Computed values

HISS predicts that a tetragonal MgF2(1 1 0) slab (d_slab = 9.8 Å) has an ionization potential (IP) of 11.3 eV.
LDA gives the (10-11) surface of Li2TeF6 (P-31m) (9.6 Å film) an ionization potential (IP) of 7.5 eV.
PBEsol predicts that a Sc2BiSbO8(0 1 0) slab (Cmmm) (d_slab = 3.5 Å) has an ionization potential (IP) of 6.6 eV.
HSE12s predicts that the (010) surface of CaBi2O4 (Fdd2) (8.9 Å film) has an ionization potential (IP) of 5.6 eV.